hexagonal Ge2Mo3SiZr3 in P-62m, #189, in the Zr3Ru3Ge2Si lattice by r2SCAN meta-GGA => mean distance to the nearest neighbour 2.597 Å, mean distance from the Mo site to its 12 nearest neighbours 2.837 Å
MgTiCl6 in P3 by HSE06 hybrid DFT => density 2.362 g/cm³, mean distance to the nearest neighbour 2.316 Å, lattice constant a 6.309 Å, lattice constant c 17.43 Å